Computed values

Formula & Symmetry & Case & Functional & Density of states within about 0.4 eV of the Fermi energy [states/eV per atom] \\
\hline
PtCu & Pmc2$_{1}$, orthorhombic & Pd on the Pt site (next to 9 Cu and 3 Pt), 1 in 12 & r2SCAN+SOC & 0.672 \\
Nb$_{2}$RhAl$_{3}$ & P6$_{3}$/mmc, hexagonal & neutral Nb-on-Al antisite defect, 36-atom cell & hybrid DFT (HSE06) & 0.446 \\